DFT results

crystal, symmetry, functional, formation enthalpy [eV atom⁻¹]
CaTh2N3, "P-3m1, No. 164", PBE, -1.4